We ran r²SCAN on an In atom (bonded to 4 O; to 5 O without the defect; 2.06 Å from the defect) at an O vacancy (charge 0; the missing O was bonded to 3 In; nearest metals In at 1.7 Å, In at 1.8 Å, In at 2.1 Å, Zn at 3.1 Å and In at 3.2 Å) in amorphous InGaZnO4 (remark: such values missed their lab check, which had only other elements; a learned potential made the glass) and found that its quadrupole coupling C_Q of ¹¹⁵In is 189 MHz and its field-gradient asymmetry η is 0.77.